{"formula": "free-standing (01-11) film of 6 cation layers cut from hexagonal (P-3m1) La2O3", "case": "planes indexed in a 3.9 × 3.9 × 6.1 Å lattice, (2×1) surface mesh, loading of 3 HCl/55 Å² on each face", "xc": "r2SCAN+rVV10", "remark": "not checked against measurements; sensitive to the arrangement of H", "⟨dM–O⟩ for μ_4-O at the higher-E_vac surface [Å]": 2.40, "average Bader charge of O bonded to 4 cations at the surface with the higher vacuum level [e]": -1.36, "⟨dM–O⟩ for μ_5-O at the higher-E_vac surface [Å]": 2.59, "average Bader charge of O bonded to 5 cations at the surface with the higher vacuum level [e]": -1.39, "average cation–OH bond length for OH coordinated to 5 cations on the higher-vacuum-level face [Å]": 2.73, "⟨q_Bader⟩ for OH coordinated by 5 cations on the higher-E_vac surface [e]": -0.80}
{"formula": "amorphous Ga2O3", "case": "O atom (of a hydroxyl; neighbours Ga at 1.92 Å (which has 5 O), Ga at 1.99 Å (6 O); H at 0.972 Å; 0.97 Å from the defect) at interstitial H (charge -1; as a hydroxyl; nearest metals Ga at 2.3 Å, Ga at 2.5 Å, Ga at 2.6 Å, Ga at 2.9 Å and Ga at 3.2 Å)", "xc": "LAK ΔSCF on r2SCAN geometries", "remark": "a learned potential made the glass; metals trap two of the electrons, and in HSE06 such forms are almost never as stable as charge +1; includes a lasting rearrangement of the glass; without the cell's charged background, about 0.2 eV higher per unit of positive charge", "O 1s binding energy relative to the average for oxygen in the defect-free film [eV]": 1.10}
{"formula": "amorphous HfO2 surface with an OH density of 6.7 nm⁻²", "case": "reaction O-H* + HfCp(NMe2)3 → O-Hf(C5H5)(NMe2)2* + HNMe2 (HfCp(NMe2)3 = (cyclopentadienyl)tris(dimethylamido)hafnium) at a full inhibitor layer of methanethiol (bound by MeSH + OH* → CH3S* + H2O; 3.3 per nm²), less one molecule per cell,, A = 1.19 nm² per cell", "xc": "rev-vdW-DF2//r2SCAN+rVV10", "remark": "not checked against measurements; one patch of a glass that a learned potential made", "transition-state energy referenced to the reactants at infinite separation [eV]": -0.65, "ΔE‡ (from the adsorbed state) [eV]": 0.39, "ΔETS = ETS(with inhibitor) − ETS(without inhibitor), best site on each surface [eV]": 0.76, "reaction energy including product desorption, relative to the separated reactants [eV]": -0.88}
{"formula": "TiN", "sg": "Fm-3m", "case": "Ru replacing Ti at the metal-centered coherent twin boundary (cations on the twin plane), (111),", "xc": "r²SCAN", "QTAIM charge of Ru in the site adjacent to the fault plane [e]": 0.51, "nearest-neighbor distance of Ru on the site nearest the fault plane [Å]": 2.088, "QTAIM charge of Ru at a site remote from the fault [e]": 0.98, "nearest-neighbor distance of Ru far from the fault [Å]": 2.145, "V_rel (far from the fault) [Å^3]": 0.7}
{"formula": "bcc Nb", "case": "In_Nb", "xc": "GGA-PBEsol", "remark": "this method makes the host too soft in shear; this method missed its lab check", "ΔEf at a hydrostatic volume change ΔV/V0 = -1.5% [meV]": 49, "ΔEf at a hydrostatic volume change ΔV/V0 = +1.5% [meV]": -50, "formation energy relative to the unstrained crystal at -2% biaxial strain in the (110) plane [meV]": 52, "formation energy relative to the unstrained crystal at +2% biaxial strain in the (110) plane [meV]": 5, "formation energy change ΔE_form (uniaxial stress ∥ [100], -1% strain) [meV]": 9, "formation energy change ΔE_form (uniaxial stress ∥ [100], +1% strain) [meV]": -11}
{"formula": "dangling-bond center P2O≡In• near the interface between Al2O3 and an In-terminated InP(001) substrate", "case": "0.4 Å into the InP from interface 2, the lower cation-terminated (001) face of InP against Al2O3, total charge 0, reaction: among the atoms of In• + HF, a step that breaks In-O, In-O, Al-O and O-H and forms In-O, In-O, In-O and O-H", "xc": "r2SCAN+rVV10", "remark": "one path at one site in one model; a more direct path may be much lower; not checked against measurements", "saddle-point energy relative to the neutral dangling bond and HF at infinite separation [eV]": 0.15}
{"formula": "a-InGaZnO4 model prepared by cooling at 270 K/ps", "case": "In atom (bonded to 5 O at 2.03 to 2.20 Å) (the higher in coupling of 2 such), defect-free, melt-quenched sample 3", "xc": "r2SCAN with semicore states", "remark": "such values missed their lab check, which had only other elements; a learned potential made the glass", "quadrupole coupling constant C_Q of ¹¹⁵In [MHz]": 237}
{"formula": "amorphous Al2O3 surface at a coverage of 7.2 F atoms per nm²", "case": "surface Al atom (bonded to F and 4 O, and to N of the adsorbate; 1.7 Å below the adsorbate-free surface's top heavy atom) beside intact adsorbed pyridine, adsorbate coverage of 0.90 per nm²", "xc": "r2SCAN on r2SCAN+rVV10 geometries", "remark": "one small patch, and a learned potential made the glass; the surface is metastable, as it has a lower form", "ground-state Bader charge of Al [e]": 2.52, "Bader charge on core-ionised Al, counting the hole's positive charge [e]": 2.95}
{"formula": "K–Y pair (neutral atoms, isolated)", "case": "lowest electronic state obtained, classical binary collision, repulsive part of the potential only, energy in the centre-of-mass frame", "xc": "scalar-relativistic ωB97M-V", "remark": "not checked against measurements", "momentum transfer cross-section σmt at a collision energy of 100 eV [Å²]": 4.43, "momentum transfer cross-section σmt at a collision energy of 300 eV [Å²]": 2.56, "momentum transfer cross-section σmt at a collision energy of 1000 eV [Å²]": 1.26, "momentum transfer cross-section σmt at a collision energy of 3000 eV [Å²]": 0.599}
{"formula": "one Ag adatom on free-standing monolayer 1H-MoS2 with one Mo replaced by Nb", "case": "landing site, 81 atoms in the sheet supercell", "xc": "r2SCAN+rVV10", "E_HOMO vs. vacuum level on the side with the atom [eV]": -5.69, "E_LUMO − E_vac (atom side) [eV]": -4.07}
{"formula": "the aqueous half-reaction [SnF(H2O)5]³⁺ + 2 e⁻ ⇌ [SnF(H2O)3]⁺ + 2 H2O", "xc": "DLPNO-CCSD(T)/CBS//B3LYP-D4 plus ωB97M-V/SMD solvation with no outer waters and a literature proton hydration energy", "remark": "the same calculation in ωB97M-V/SMD missed its lab check; the method's mean absolute error on like measurements is 0.29 V", "standard redox potential (vs. SHE) [V]": 1.06}
{"formula": "P42/nmc-phase HfO2 whose cation sites are 18.8% Sm and whose O sites are 4.69% vacant, the vacancies compensating the dopant", "case": "no applied stress, one SQS realization with cell contents Hf26Sm6O61", "xc": "HSE06 on r2SCAN+rVV10 geometries", "remark": "not checked against measurements; the polar phase is strongly distorted; the tetragonal cell is distorted, and is tetragonal only on average; nearer to cubic than to tetragonal; 4f levels left out", "energy of the highest filled state with respect to the polar Pca2_1 phase's, with the anions as the alignment reference [eV]": 0.15, "CBO with respect to the polar Pca21 phase, aligned at the anions [eV]": 0.41}
{"formula": "MoOF3 adsorbed on Mo(111)", "xc": "rev-vdW-DF2", "remark": "this method missed its lab check on binding energies; some starts fell apart, so it may be short-lived", "ΔG of adsorption at 200 °C and a pressure of 10 Pa, harmonic adsorbate model [eV]": -4.12, "ΔG of adsorption at 300 °C and a pressure of 10 Pa, harmonic adsorbate model [eV]": -3.81, "ΔG of adsorption at 400 °C and a pressure of 10 Pa, harmonic adsorbate model [eV]": -3.50}
{"formula": "the gas-phase dissociative ionization e⁻ + c-C4H3F5 → C4H2F5 (SMILES FC1[CH]C(F)(F)C1(F)F) + H⁺ + 2 e⁻", "case": "parent molecule: 1,1,2,2,3-pentafluorocyclobutane", "xc": "B2GP-PLYP-D3(BJ)//ωB97X-D3(BJ)", "remark": "this method's mean absolute error is over its lab check's limit", "reaction threshold energy from thermochemistry at 0 K [eV]": 17.90}
{"formula": "the gas-phase dissociative electron attachment e⁻ + WBr3 → WBr2⁻ + Br", "xc": "r2SCAN-D4//ωB97X-D3(BJ)", "remark": "not checked against measurements; a ground state's spin is unsure", "reaction threshold energy from thermochemistry at 0 K [eV]": 1.89}
{"formula": "oxygen vacancy in amorphous indium–gallium–zinc oxide (In:Ga:Zn atomic ratio 3:1:1)", "case": "168-atom model no. 5", "xc": "HSE06 (relaxed in HSE06) + transition-state theory with r2SCAN prefactors", "remark": "a learned potential made the glass; not checked against measurements; corrected for the glass's own relaxation", "log₁₀(D / cm² s⁻¹) in charge state +2 at 100 °C": -13.8, "log₁₀(D / cm² s⁻¹) in charge state +2 at 200 °C": -11.4, "log₁₀(D / cm² s⁻¹) in charge state +2 at 300 °C": -9.9, "log₁₀(D / cm² s⁻¹) in charge state +2 at 400 °C": -8.8}